Simulation summary

PBEsol gives Fe$_3$Co$_2$Cu$_7$ (P-4m2, No. 115) a net magnetic moment of 0.9 μB per atom.